| Crystal | Symmetry | Functional | Remark | Energy of mixing from ZnHfO3 and ZnHfS3 in the R3c structure [meV/atom] |
|---|---|---|---|---|
| ZnHfS2O | Cc, #9 | MACE-MPA-0 (machine-learned potential) | doubtful: the cell and its end members may not have kept one structure | 2.874 |